Simulation summary

Crystal & Space group & System & Theory & Remark & Substitutional energy [eV] \\
\hline
YSi3 & I4/mmm & Bi substituting for Y (12-fold site), 1 in 8 & r2SCAN+D3(BJ) & doubtful & 4.82 \\